Computed values

Within r2SCAN, AgHgPS4 (Pc) is found to have an elastic constant (C46) of 0.0 GPa.